Simulation summary

- Be₃RhN₃ (beryllium rhodium nitride) [P6₃/mmc, no. 194]: r2SCAN magnetic moment per atom 0.00 Bohr magnetons per atom